crystal	symmetry	method	result
AsSeBr	P2_1/m	r2SCAN+rVV10 shifted to the HSE06 gap	long-wavelength index of refraction 3.20; high-frequency dielectric constant ε∞ 10.2; optical constant n at 589 nm 3.89; long-wavelength refractive-index anisotropy 0.485; birefringence at 589 nm 0.967; absorption threshold for vertical transitions at α = 1 μm⁻¹ 1.72 eV
LaCoC2	Amm2	DFT (r2SCAN)	shear modulus G 79.7 GPa; elastic modulus 204 GPa; Poisson's ratio 0.28; mass density 6.77 g cm⁻³; B 153 GPa; Ranganathan–Ostoja-Starzewski anisotropy index 0.40